Simulation summary

Crystal  Symmetry  Case  Functional  Remark  Result
WCo2  Fd-3m, no. 227  -  MS0  -  density of states within about 0.2 eV of the Fermi energy 0.997 states/eV per atom; spin polarisation of the electronic states near the Fermi level 13.05 %; maximum atom-resolved spin moment 1.495 μ_B
TaS2  P-3m1, no. 164  on the lattice of TaSe2  r²SCAN  -  density of states within about 0.2 eV of the Fermi energy 0.613 states/eV per atom; avg. Fermi velocity vF 4.747 10⁵ m/s
Mo3Cr  Immm  -  HSE  -  density of states within about 0.2 eV of the Fermi energy 0.445 states/eV per atom; avg. Fermi velocity vF 7.843 10⁵ m/s
Sc2ZrPdCu2Al3  Amm2, no. 38  -  r²SCAN+SOC  doubtful: it relaxed to a cell whose proportions differ from the given one's by over 8%  density of states within about 0.2 eV of the Fermi energy 0.705 states/eV per atom
Ti2W3  R-3m, no. 166  -  HSE  -  density of states within about 0.2 eV of the Fermi energy 0.847 states/eV per atom
WTiGe2  P-6m2, no. 187  -  HSE  -  density of states within about 0.2 eV of the Fermi energy 0.369 states/eV per atom; avg. Fermi velocity vF 5.114 10⁵ m/s
Ca2Pd2Cu  Immm, no. 71  -  GGA-PBEsol  -  density of states within about 0.2 eV of the Fermi energy 0.344 states/eV per atom; Voigt–Reuss–Hill shear modulus 30.08 GPa; polycrystalline Young's modulus (Hill) 79.65 GPa; intraband plasma frequency ωp (isotropic average) 4.670 eV; direction-averaged ρλ 16.30 10⁻¹⁶ Ω m²; VRH Poisson's ratio 0.324
ScRhPt2  P4/mmm  +1% uniaxial strain along [100]  optB88-vdW  -  density of states within about 0.2 eV of the Fermi energy 0.904 states/eV per atom; avg. Fermi velocity vF 3.997 10⁵ m/s; energy difference ΔE with respect to the unstrained lattice 0.971 meV per atom; uniaxial stress (tension positive) 1.966 GPa
Cr4Ru  I4/m  -  revTPSS  -  density of states within about 0.2 eV of the Fermi energy 1.148 states/eV per atom
GeSi8C  R3m  -  GGA-PBEsol  -  density of states within about 0.2 eV of the Fermi energy 0.093 states/eV per atom
LaYCu4  F-43m, no. 216  on the lattice of LaYRu4  GGA-PBEsol  -  density of states within about 0.2 eV of the Fermi energy 1.039 states/eV per atom; intraband plasma frequency ωp (isotropic average) 3.893 eV; direction-averaged ρλ 9.879 10⁻¹⁶ Ω m²
Zr2Cu3In2  R-3m, no. 166  on the lattice of Zr2Ir3In2  BEEF-vdW  -  density of states within about 0.2 eV of the Fermi energy 0.696 states/eV per atom